With r2SCAN meta-GGA, we obtain for Er5Pt4 (Pnma) a mean Bader basin volume (Er) of 15.9 Å³ and a mean Bader basin volume (Pt) of 29.9 Å³. Calculations on orthorhombic HfNi₅P₂ (Immm) with r2SCAN meta-GGA yield a mean Bader basin volume (Hf) of 13.4 Å³, a mean Bader basin volume (Ni) of 11.1 Å³ and a mean Bader basin volume (P) of 13.6 Å³. Calculations on hexagonal Hf₅Ge₄ (P6₃/mcm) with r2SCAN meta-GGA yield a mean Bader basin volume (Hf) of 15.3 Å³ and a mean Bader basin volume (Ge) of 22.2 Å³. With r2SCAN meta-GGA, we obtain for orthorhombic TaReSi (Ima2) a mean Bader basin volume (Ta) of 13.2 Å³, a mean Bader basin volume (Re) of 17.9 Å³ and a mean Bader basin volume (Si) of 13.5 Å³. Calculations on tetragonal Y₂MgMnC (P4/mmm) with r2SCAN meta-GGA yield a mean Bader basin volume (Y) of 18.2 Å³, a mean Bader basin volume (Mg) of 25.5 Å³, a mean Bader basin volume (Mn) of 22.9 Å³ and a mean Bader basin volume (C) of 16.7 Å³. With r2SCAN+rVV10, we obtain for trigonal LiTl₂IrCl₆ (P3̄m1) a mean Bader basin volume (Li) of 3.4 Å³, a mean Bader basin volume (Tl) of 30.6 Å³, a mean Bader basin volume (Ir) of 14.5 Å³ and a mean Bader basin volume (Cl) of 26.5 Å³. With r2SCAN meta-GGA, we obtain for WRu5Ga4 (P4/mmm) a mean Bader basin volume (W) of 13.5 Å³, a mean Bader basin volume (Ru) of 16.1 Å³ and a mean Bader basin volume (Ga) of 10.9 Å³. Calculations on Ba2TaMoO6 (Fm-3m) with r2SCAN+U yield a mean Bader basin volume (Ba) of 21.5 Å³, a mean Bader basin volume (Ta) of 8.9 Å³, a mean Bader basin volume (Mo) of 11.8 Å³ and a mean Bader basin volume (O) of 12.6 Å³. Calculations on monoclinic Ca₃La₂Sn₄ (P2₁/c) with r2SCAN meta-GGA yield a mean Bader basin volume (Ca) of 15.5 Å³, a mean Bader basin volume (La) of 27.4 Å³ and a mean Bader basin volume (Sn) of 45.2 Å³. With r2SCAN meta-GGA, we obtain for Bi2Ge3S6 (C2/m) a mean Bader basin volume (Bi) of 22.4 Å³, a mean Bader basin volume (Ge) of 20.1 Å³ and a mean Bader basin volume (S) of 26.9 Å³. Calculations on cubic KTaBr₆ (F4̄3m) with r2SCAN+rVV10 yield a mean Bader basin volume (K) of 23.3 Å³, a mean Bader basin volume (Ta) of 12.0 Å³ and a mean Bader basin volume (Br) of 37.4 Å³. Calculations on trigonal RhPt₄Cu₇ (P3̄m1) with r2SCAN meta-GGA yield a mean Bader basin volume (Rh) of 15.0 Å³, a mean Bader basin volume (Pt) of 16.1 Å³ and a mean Bader basin volume (Cu) of 11.3 Å³. With r2SCAN meta-GGA, we obtain for monoclinic LaZnF₅ (C2/c) a mean Bader basin volume (La) of 18.8 Å³, a mean Bader basin volume (Zn) of 8.7 Å³ and a mean Bader basin volume (F) of 16.6 Å³. With r2SCAN+U, we obtain for triclinic Mo₂O₂(PO₄)(P₂O₇) (P1̄) a mean Bader basin volume (Mo) of 9.3 Å³, a mean Bader basin volume (P) of 2.8 Å³ and a mean Bader basin volume (O) of 16.1 Å³. Calculations on Sc2PdZn (P4/mmm) with r2SCAN meta-GGA yield a mean Bader basin volume (Sc) of 11.6 Å³, a mean Bader basin volume (Pd) of 25.9 Å³ and a mean Bader basin volume (Zn) of 23.6 Å³. Calculations on NaP (P212121) with r2SCAN meta-GGA yield a mean Bader basin volume (Na) of 10.0 Å³ and a mean Bader basin volume (P) of 32.5 Å³. Calculations on monoclinic KHgMnCl₅ (C2/c) with r2SCAN+U+rVV10 yield a mean Bader basin volume (K) of 21.7 Å³, a mean Bader basin volume (Hg) of 20.3 Å³, a mean Bader basin volume (Mn) of 14.1 Å³ and a mean Bader basin volume (Cl) of 32.8 Å³. With r2SCAN+rVV10, we obtain for Na2Po (Fm-3m) a mean Bader basin volume (Na) of 11.5 Å³ and a mean Bader basin volume (Po) of 77.3 Å³. Calculations on tetragonal Ca₂MgSn₉ (P4/mmm) with r2SCAN meta-GGA yield a mean Bader basin volume (Ca) of 14.5 Å³, a mean Bader basin volume (Mg) of 8.0 Å³ and a mean Bader basin volume (Sn) of 30.9 Å³. Calculations on orthorhombic Y₄C₂As (Cmcm) with r2SCAN meta-GGA yield a mean Bader basin volume (Y) of 16.2 Å³, a mean Bader basin volume (C) of 21.6 Å³ and a mean Bader basin volume (As) of 33.7 Å³. Calculations on hexagonal Mg₆PtBi₂ (P6̄2m) with r2SCAN meta-GGA yield a mean Bader basin volume (Mg) of 7.8 Å³, a mean Bader basin volume (Pt) of 54.0 Å³ and a mean Bader basin volume (Bi) of 53.0 Å³. With r2SCAN+rVV10, we obtain for monoclinic Rb₃Mg₂NpS₆ (C2/m) a mean Bader basin volume (Rb) of 26.2 Å³, a mean Bader basin volume (Mg) of 6.0 Å³, a mean Bader basin volume (Np) of 18.1 Å³ and a mean Bader basin volume (S) of 31.5 Å³. With r2SCAN meta-GGA, we obtain for tetragonal Ba₃Y₂O₅Cl₂ (I4/mmm) a mean Bader basin volume (Ba) of 25.3 Å³, a mean Bader basin volume (Y) of 12.4 Å³, a mean Bader basin volume (O) of 16.1 Å³ and a mean Bader basin volume (Cl) of 31.2 Å³. Calculations on tetragonal HoCoGa₅ (P4/mmm) with r2SCAN meta-GGA yield a mean Bader basin volume (Ho) of 15.4 Å³, a mean Bader basin volume (Co) of 13.9 Å³ and a mean Bader basin volume (Ga) of 17.6 Å³. With r2SCAN meta-GGA, we obtain for tetragonal CaCuZnSi₂ (I4̄m2) a mean Bader basin volume (Ca) of 13.2 Å³, a mean Bader basin volume (Cu) of 15.3 Å³, a mean Bader basin volume (Zn) of 14.9 Å³ and a mean Bader basin volume (Si) of 20.3 Å³. With r2SCAN meta-GGA, we obtain for monoclinic Ni₅As (C2/m) a mean Bader basin volume (Ni) of 10.6 Å³ and a mean Bader basin volume (As) of 13.3 Å³. Calculations on monoclinic Ti₄Nb₂In₃C₃ (C2/c) with r2SCAN meta-GGA yield a mean Bader basin volume (Ti) of 10.2 Å³, a mean Bader basin volume (Nb) of 14.6 Å³, a mean Bader basin volume (In) of 24.9 Å³ and a mean Bader basin volume (C) of 12.9 Å³. With r2SCAN meta-GGA, we obtain for YNi3Sn2 (P-62m) a mean Bader basin volume (Y) of 15.8 Å³, a mean Bader basin volume (Ni) of 15.2 Å³ and a mean Bader basin volume (Sn) of 21.1 Å³. With r2SCAN meta-GGA, we obtain for SrPt3Al9 (R32) a mean Bader basin volume (Sr) of 17.2 Å³, a mean Bader basin volume (Pt) of 40.0 Å³ and a mean Bader basin volume (Al) of 10.5 Å³. With r2SCAN+rVV10, we obtain for tetragonal Sr₈As₅P (I4̄) a mean Bader basin volume (Sr) of 20.3 Å³, a mean Bader basin volume (As) of 42.1 Å³ and a mean Bader basin volume (P) of 40.1 Å³. With r2SCAN meta-GGA, we obtain for tetragonal Ta₅W₃ (P4/mmm) a mean Bader basin volume (Ta) of 15.9 Å³ and a mean Bader basin volume (W) of 19.2 Å³. Calculations on monoclinic AgTeSeBr (P2₁/c) with r2SCAN+rVV10 yield a mean Bader basin volume (Ag) of 21.8 Å³, a mean Bader basin volume (Te) of 30.0 Å³, a mean Bader basin volume (Se) of 29.2 Å³ and a mean Bader basin volume (Br) of 33.3 Å³.